Calculated properties

TiN (space group Fm-3m), on the lattice of ZrN | PW91+SOC | theoretical band gap: 0.00 eV; vs measured: unstrained TiN (phase not stated): band gap 0 eV (metallic, no gap)
Mo2SeS3, 2D form, under an in-plane biaxial strain of +0.8% | HSE03 | theoretical band gap: 2.07 eV